Simulation summary

Crystal	Space group	Theory	Remark	Enthalpy of mixing ΔH_mix from the R-3m end members Sn2PSe2 and Sn2AsSe2 [meV per atom]
Sn6As2PSe6	C2/m, no. 12	PET-MAD-S 1.6 (machine-learned potential)	doubtful: it includes the strain energy of another functional's geometry	2.009